DFT results

Formula, Symmetry, Functional, Mean density of states in a window of roughly ±0.4 eV centred on EF [states/eV per atom]
Nb2Ru, P-3m1, AM05, 0.632